Calculated properties

Compound	Symmetry	System	Theory	Remark	Result
monoclinic HfO2	P21/c	In on Hf's site next to Ti on Hf's site, charge 0, spin 1/2, about C1 symmetry, nucleus: O with 1 Ti at 2.05 Å, 1 Hf at 2.21 Å and 1 In at 2.34 Å, with the most spin	r2SCAN on HSE06 geometries	a lower, rearranged state exists	quadrupole coupling eQVzz/h of ¹⁷O -12.5 MHz; net spin on the atom (in its Voronoi cell) 0.761 electrons
reaction Mo((CH3)3CN)2Cl2* + H* → Mo((CH3)3CN)2Cl* + HCl* on Mo(110) precovered with 11.4 H per nm²	-	1.75 nm² surface supercell	RPBE//rev-vdW-DF2	only an estimate, as no saddle converged	activation barrier from the separately adsorbed reactants 2.56 eV
amorphous In-Ga-Zn-O (In:Ga:Zn = 1:3:6)	-	Ga atom (bonded to 4 O; 3.00 Å from the defect) at interstitial H (charge -1; as a hydroxyl; nearest metals Zn at 2.6 Å, Zn at 2.7 Å, Zn at 2.9 Å, Ga at 3.0 Å and In at 3.2 Å)	LAK on r2SCAN geometries	such values missed their lab check; a learned potential made the glass; it may ionize in a larger cell; metals trap two of the electrons, and in HSE06 such forms are almost never as stable as charge +1	quadrupole coupling C_Q of ⁷¹Ga 18.1 MHz
adsorbed Ta monomer at a type-B step (triangular microfacet) on Al(111)	-	-	RPBE	the same calculation in r2SCAN+rVV10 missed its lab check on barriers; the adatom is metastable, as it's lower once it enters or rearranges the surface; it may sink or react before it hops; the adatom is partly embedded, or the surface buckles under it	hopping barrier along the step's foot 0.262 eV
the reaction Ru(C6H6)(chd)* → Ru(cyclo[CH2CHCHCHCHCH])(C6H6)* + H* on Ru(10-15) precovered with 5.9 NH per nm²	-	1.69 nm² cell, chd: 1,3-cyclohexadiene	rev-vdW-DF2	this method missed its lab check on clean surfaces' barriers; the barrier may be far too high, as the path may not begin at the reactant's lowest pose; the layer rearranges into a higher form than its reference, and a lower one may exist; the search may have missed a lower arrangement of the layer; DFT didn't follow the whole path; the clean surface's value is doubtful	energy of the transition state less that on the clean surface, both relative to the gas 2.51 eV
the product complex of the gas-phase protolysis WOF4 + HBr → WOBrF3 + HF	-	singlet	ωB97X-D3(BJ)	-	H-F distance (bond that the reaction forms) 0.94 Å; H-F Mayer bond order (bond that the reaction forms) 0.91
As_Si with additional H near the interface of HfO2/SiO2 on strained Si0.75Ge0.25(001) (strained to Si)	-	3.1 Å into the Si0.75Ge0.25 from interface 1, its upper (001) face against SiO2	HISS	one site in one model; a metastable level in HSE06; the passivant doesn't stay bonded at the defect; the same calculation in HSE06 missed its lab check	transition level above valence band of Si0.75Ge0.25 (+2/+1) 0.16 eV
amorphous In-Ga-Zn-O (In:Ga:Zn = 1:4:1)	-	O atom (bonded to 1 In and 2 Ga; 3.44 Å from the defect) at interstitial H (charge +1; as a hydroxyl; nearest metals Ga at 2.3 Å, In at 2.8 Å, Ga at 3.0 Å, Zn at 3.1 Å and Ga at 3.2 Å)	LAK on r2SCAN geometries	such values missed their lab check; a learned potential made the glass; includes a lasting rearrangement of the glass	quadrupole coupling C_Q of ¹⁷O 4.93 MHz
amorphous Ga-Zn oxide (Ga:Zn = 1:2)	-	O atom (bonded to 1 Ga and 2 Zn; 3.31 Å from the defect) at an O vacancy holding one H (charge +1; as H on metal; the missing O was bonded to 1 Ga and 2 Zn; nearest metals Ga at 1.8 Å, Zn at 1.9 Å, Zn at 2.6 Å, Zn at 3.4 Å and Ga at 3.4 Å)	r²SCAN	such values missed their lab check; a learned potential made the glass	quadrupole coupling C_Q of ¹⁷O 4.90 MHz; field-gradient asymmetry η 0.25
HBr on hydroxylated MgO(111) bearing 13.1 bridging OH groups per nm²	-	coverage 1.09 per nm², reacted: split into Br (unbound) and H (on O), 1 Br-H bond opened	r2SCAN+rVV10	not checked against measurements; other products may be lower	reactive adsorption energy from the gas (negative if exothermic) -1.28 eV
niobium metal	Im-3m, #229	In-vacancy complex, lowest-energy state along the hop path	GGA-PBEsol	a rival form or path lies close; this method missed its lab check	lowest principal value of the elastic dipole (positive if it expands the crystal) -7.9 eV; middle principal value of the elastic dipole (positive if it expands the crystal) -4.6 eV; highest principal value of the elastic dipole (positive if it expands the crystal) -4.6 eV
amorphous InGaZnO4	-	O atom (neighbours Zn at 1.89 Å (which has 4 O), Zn at 1.94 Å (3 O), In at 2.05 Å (4 O), Zn at 2.33 Å (5 O); 3.89 Å from the defect) at an O vacancy with one H 2.7 Å away (charge -1; as H on metal; the missing O was bonded to 1 In and 3 Zn; the metals nearest to the vacant site are In at 1.4 Å, Zn at 2.2 Å, Zn at 2.4 Å, Zn at 3.0 Å and In at 3.2 Å)	r²SCAN	such values missed their lab check; a learned potential made the glass; metals trap two of the electrons, and in HSE06 such forms are almost never as stable as charge +1; includes a lasting rearrangement of the glass	quadrupole coupling C_Q of ¹⁷O 4.05 MHz; field-gradient asymmetry η 0.82
F- and NH-containing amorphous Si3N4 after atomic rearrangement	-	one impact of a neutral 15 eV Ar atom, θi = 0°, b = 1.77 Å from H at +0.7 Å and 1.30 Å from N at 0 Å relative to the top, T_slab = 0 K, depth positive below the host's top atom and negative above	r2SCAN molecular dynamics	one trajectory, not a mean; a learned potential made the glass	kinetic energy of the projectile (at 1.3 fs) 15.00 eV; kinetic energy of the projectile (at 8.8 fs) 14.85 eV; kinetic energy of the projectile (at 16.3 fs) 13.84 eV; kinetic energy of the projectile (at 25.3 fs) 10.00 eV; kinetic energy of the projectile (at 35.8 fs) 5.11 eV; kinetic energy of the projectile (at 40.3 fs) 3.26 eV
wurtzite Al0.75Sc0.25N with Hf on 4.17% of the cation sites and C on 4.17% of the anion sites	-	stress-free, one quasi-random Al34Sc12Hf2C2N46 cell, lowest unconstrained path found for polarization reversal in 48 formula units	r²SCAN	not checked against measurements	switching barrier 60.7 meV per formula unit
hydroxylated anatase TiO2(001), with 4.7 terminal OH per nm²	-	surface Ti atom (bonded to 5 O, and to N of the adsorbate; 1.5 Å below the adsorbate-free surface's top heavy atom; one of 2 alike) beside intact adsorbed Hf(NMe2)4, coverage 0.78 per nm²	HSE06 ΔSCF on r2SCAN+rVV10 geometries	its lab check passed, but had no case like this; the real surface's full reconstruction is left out; at best metastable, as a reacted form is lower; less sure, as electrons probably drifted into a level that the hole pulls down; less sure for a transition metal in a compound	core-level Ti 2p3/2 binding-energy shift (relative to the substrate's own line) -0.41 eV
thermal atomic layer deposition of CoSi2 on the Co/Si-terminated (110) surface of CoSi2 by sequential exposure to Co(tmeda)Cl2 and SiH2I2	-	doses: 10 Pa for 2 s then 100 Pa for 10 s, with 5 s purges, tmeda: tetramethylethylenediamine	a mean-field microkinetic model on rev-vdW-DF2 (worse than guessing on published processes)	this model missed its lab check; growth from the precursor alone may be false; the model has no sink for the precursor's carbon, so any that stays limits growth; some by-products' volatility is assumed; by-products leave only because the model's crowding weakens their binding; self-limited growth; the amount may depend on the film's assumed reach	net Co growth per cycle (300 °C) 15 atoms/nm²; net Si growth per cycle (300 °C) 30 atoms/nm²
HZO	Pc, #7	Ag atom occupying a Hf lattice site, total magnetic moment 2 μB for q = +1 and 1 μB for q = 0, metastable configuration at q = 0	HSE	the same atoms are lower as another defect; from an extrapolated curve; such values missed their lab check	relaxation energy (charge +1, from the geometry of charge 0) 1.00 eV; Huang Rhys factor (charge +1, from the geometry of charge 0) 29
gas-phase dissociative ionization e⁻ + CrO2H(OiPr) → CrO2(OiPr)⁺ (rearranged) + H + 2 e⁻	-	-	CCSD(T)//ωB97X-D3(BJ)	not checked against measurements; some of this molecule's thresholds have a large triples correction	thermochemical threshold energy at 0 K 10.55 eV
wurtzite aluminum nitride	-	H interstitial neighboring a N self-interstitial, charge +1, C1 symmetry, atom: the defect's H, with 1 N as neighbours	r²SCAN	-	on-site force constant (stiffest axis, with all other atoms held) 35.0 eV/Å²; on-site force constant (middle axis, with all other atoms held) 8.05 eV/Å²; on-site force constant (softest axis, with all other atoms held) 4.06 eV/Å²; harmonic zero-point energy with H less that with D 99 meV
(P, Li) co-doped anatase TiO2 (3 P_Ti + 1 Li_Ti in 16 f.u.)	-	lowest-energy configuration found, zero stress, space group P1, axes of the ideal anatase cell with a ≤ b	GGA-PBEsol	not checked against measurements; includes local shifts around the defects	mean polar displacement of Ti along a 0.024 Å; mean polar displacement of Ti along b 0.009 Å; mean polar displacement of Ti along c 0.046 Å; ionic polarization from formal charges 9.2 μC/cm²
aqueous reaction of HF with Si(OH)3–NHSiH3 (a molecular model of silicon nitride) to cleave the Si–N linkage	-	no added explicit waters, c(etchant) = 1 mol dm⁻³, via an associative pathway	r2SCAN-D4/SMD//B3LYP-D4	this method missed its lab check; ωB97M-V's Si-N barriers are far below those from measured etch rates	Gibbs energy barrier at 25 °C (largest rise from the reactants or any minimum reached first) 44.7 kJ/mol; log10 of the Eyring rate per bond in s⁻¹ (25 °C, 1 mol/L of etchant) 5.0
carbon	Fd-3m, #227	S substitutional neighboring a S substitutional, charge +2, C3v symmetry, atom: the defect's S with the shorter distance to its nearest C, with 3 C and 1 S as neighbours	r²SCAN	-	single-atom (Einstein) wavenumber (stiffest axis, with all other atoms held) 741 cm-1; single-atom (Einstein) wavenumber (middle axis, with all other atoms held) 732 cm-1; single-atom (Einstein) wavenumber (softest axis, with all other atoms held) 495 cm-1
amorphous Ga-Zn oxide (Ga:Zn = 5:1)	-	Ga atom (with a share of the trapped electrons; neighbours O at 1.92, 1.94 and 1.97 Å; nearest metal Ga at 2.48 Å; 1.56 Å from the defect) at an O vacancy with one H 2.9 Å away (charge -1; as H on metal; the missing O was bonded to 3 Ga; the metals nearest to the vacant site are Ga at 1.6 Å, Ga at 1.6 Å, Ga at 2.1 Å, Ga at 3.4 Å and Ga at 3.4 Å)	HSE06 ΔSCF on r2SCAN geometries	not checked against measurements; a learned potential made the glass; metals trap two of the electrons; without the cell's charged background, about 0.2 eV higher per unit of positive charge	core-level Ga 2p binding-energy shift (relative to its element's mean in the defect-free film) -0.62 eV
amorphous form of In2O3	-	O atom (bonded to 4 In; 2.66 Å from the defect) at an O vacancy (charge 0; the missing O was bonded to 4 In; nearest metals In at 2.0 Å, In at 2.2 Å, In at 2.5 Å, In at 2.5 Å and In at 3.4 Å)	HSE06 on r2SCAN geometries	such values missed their lab check; a learned potential made the glass; it may ionize in a larger cell	quadrupole coupling C_Q of ¹⁷O -1.71 MHz
SiH2Br2 adsorbed on Si-terminated Mo5Si3(110)	-	-	optB88-vdW//rev-vdW-DF2	the same calculation in rev-vdW-DF2 missed its lab check on binding energies	harmonic free energy of adsorption at 10 Pa (200 °C) -0.13 eV; harmonic free energy of adsorption at 10 Pa (300 °C) 0.13 eV; harmonic free energy of adsorption at 10 Pa (400 °C) 0.39 eV
4H-SiC	P63mc	Fe on C's site, 4H polytype, quasi-cubic (k) C site, charge +1, 1 unpaired electron, Fe relaxed off the site, like an interstitial beside a vacancy, no free-carrier scattering, 1e20 defects/cm³	HSE06 (partly with r2SCAN force constants) + T-matrix and Boltzmann transport	the same calculation in r2SCAN missed its lab check on dopants that give free carriers; leaves out scattering by the defect's spin or reorientation; from a small supercell, whose images affect the defect strongly	mean phonon-defect scattering rate from the mass change alone (2 THz) 0.19 ns⁻¹; mean phonon-defect scattering rate from the mass change alone (3 THz) 1.1 ns⁻¹; mean phonon-defect scattering rate from the mass change alone (4 THz) 4.7 ns⁻¹; mean phonon-defect scattering rate from the mass change alone (6 THz) 61 ns⁻¹; mean phonon-defect scattering rate from the mass change alone (8 THz) 120 ns⁻¹; mean phonon-defect scattering rate from the mass change alone (12 THz) 49 ns⁻¹
tantalum disilicide	P6222, #180	isolated [2-1-10] nanowire with a diameter of 0.83 nm, made, longitudinal transport at 300 K, one 18-atom Ta6Si12 unit per period	RPBE on rescaled r2SCAN geometries	not checked against measurements; partly reconstructed from the ideal cut	ballistic conductance (Fermi level shifted by -0.2 eV) 3.68 G₀; ballistic conductance (Fermi level shifted by -0.1 eV) 4.62 G₀; ballistic conductance (Fermi level shifted by +0.1 eV) 2.41 G₀; ballistic conductance (Fermi level shifted by +0.2 eV) 2.90 G₀
wurtzite zinc(II) oxide	P63mc, #186	Ag atom occupying a Zn lattice site neighboring a N atom occupying an O lattice site, charge -1, spin 1/2, about C3v symmetry, nucleus: Zn with 4 O at 1.97 to 2.01 Å, 2.96 Å from the atom with the most spin	PBEsol on HSE06 geometries	the isotropic part lacks core polarization	isotropic ⁶⁷Zn hyperfine coupling a 0.60 MHz; axial ⁶⁷Zn hyperfine coupling b (A∥ = a + 2b) 0.28 MHz
adsorbed Cr monomer at a type-B step (triangular microfacet) on Hf(0001)	-	-	transition-state theory on PBEsol	the same calculation in r2SCAN+rVV10 missed its lab check on barriers; only a scale, as the barrier is under 3 kT	rate per path of hopping on the terrace (25 °C) 2.3e+11 s⁻¹; rate per path of hopping on the terrace (100 °C) 3.5e+11 s⁻¹; rate per path of hopping on the terrace (250 °C) 5.6e+11 s⁻¹; rate per path of hopping on the terrace (400 °C) 7.3e+11 s⁻¹
an O vacancy with added H near the interface of monoclinic HfO2(001) on amorphous SiO2	-	5.9 Å into the monoclinic HfO2 from interface 1	HSE	one site in one model; includes a wider rearrangement of the stack; its depth differs with its charge; not checked against measurements	binding energy (positive if bound) relative to a free H atom (charge -1 before and after) 2.91 eV; binding energy (positive if bound) relative to a free H atom (Fermi level at the CBM of monoclinic HfO2) 2.79 eV
subsurface O_i beneath Al/Co-terminated CoAl(110)	-	least tightly bound of 3 adsorbed O per cell (4.4 per nm²), incorporated at its most favorable site up to 2.15 Å into the slab, with the others kept on the surface	RPBE on rescaled rev-vdW-DF2 geometries	the same calculation in rev-vdW-DF2 missed its lab check on pure metals	energy relative to O on the surface 1.87 eV
rhodium aluminide	Pm-3m, #221	under [100] uniaxial tensile stress	r²SCAN	-	transverse strain (perpendicular to the load and to [010], at 15% tensile strain) -4.6 %; transverse strain (perpendicular to the load and to [010], at 17.5% tensile strain) -5.2 %; transverse strain (perpendicular to the load and to [010], at 20% tensile strain) -5.8 %; transverse strain (perpendicular to the load and to [010], at 22.5% tensile strain) -6.4 %; transverse strain (perpendicular to the load and to [010], at 25% tensile strain) -7.0 %